At the DFT (PBEsol) level, YSi2 (space group P6/mmm) shows a DOS within ~0.4 eV of E_F of 0.521 states/eV per atom.
At the r2SCAN meta-GGA level, Hf substituting for Zr in BaSrZr2O6 (space group I-42m) (1 in 8) (remark: doubtful) shows a ΔE_sub of -0.28 eV.
Experiment gives MgO (Fm-3m) an ionisation energy of 9.1 eV (UPS). According to HSE06@PBE, wurtzite MgO(11-20) (film thickness 6.6 Å) has a valence band maximum below the vacuum level of 6.99 eV.
At the HSE06@PBE level, a (0001) film of SiO2 (about 7 Å thick, with S for the outermost O) shows a valence band maximum below the vacuum level of 7.98 eV.